DFT results

| crystal | symmetry | system | functional | remark | result |
|---|---|---|---|---|---|
| La interstitial in a-In₂O₃ | - | in the +3 charge state, mean over the most stable site of each cell | DFT (r2SCAN) | a learned potential made the glass | Bader charge of La 2.19 e; net spin moment 0.0 μB |
| La interstitial in a-La₂Si₂O₇ | - | in the +1 charge state, mean over the most stable site of each cell | DFT (r2SCAN) | a learned potential made the glass | Bader charge of La 2.17 e; net spin moment 0.0 μB |
| La interstitial in a-WSi₂ | - | geometry-optimized from the largest cavities, site average | DFT (r2SCAN) | a learned potential made the glass | Bader charge of La (at the easiest hop's saddle) 1.25 e; Bader volume of La (at the easiest hop's saddle) 19.3 Å³; magnetic moment of La (at the easiest hop's saddle) 0 μB; distance from La to its nearest atom (at the easiest hop's saddle) 2.79 Å |
| AlSc | Pm3̄m | vacancy-mediated migration of La, substitutional on the Sc site, paired with V_Sc | DFT (r2SCAN) | - | Bader charge of La (in the lowest state) 0.77 e; magnetic moment of La (in the lowest state) 0 μB; relaxation volume (in the lowest state) 5.2 Å³; shortest La-Al distance (in the lowest state) 3.06 Å; shortest La-Sc distance (in the lowest state) 3.33 Å |